Computed values

| compound | functional | calculated smallest valence-to-conduction band gap at the same k-point [eV] | observed |
|---|---|---|---|
| α-B | LDA | 1.708 | B (amorphous): smallest direct gap = 1.38 eV (film, from spectral dependence of imaginary permittivity, optical constants) |